Simulation summary

rev-vdW-DF2 gives Ta(CH3)Cl2 surface species on an Al3Ta(110) slab with aluminum termination a shortest bond between an Ta atom of the adsorbate and an Ta atom of the surface of 2.62 Å, a minimum bond length from adsorbed-species tantalum to surface aluminum of 2.72 Å, a minimum bond length from adsorbed-species carbon to surface aluminum of 2.21 Å, a minimum bond length from adsorbed-species chlorine to surface aluminum of 2.43 Å, a Ta–C bond length in the adsorbate of 2.31 Å and a max. C-H bond length (adsorbate) of 1.12 Å.